[r²SCAN] orthorhombic MoTi(010) slab in #59, slab thickness = 6.7 Å: DOS near E_F (about ±0.2 eV) = 1.211 states/eV per atom
[r²SCAN] orthorhombic Al₂Ga₆As₇Sb in #25, neutral V_Al, simulation box of 32 atoms: mean outward relaxation of the nearest neighbours around the defect = -0.104 Å, maximum change in position of a host atom = 0.178 Å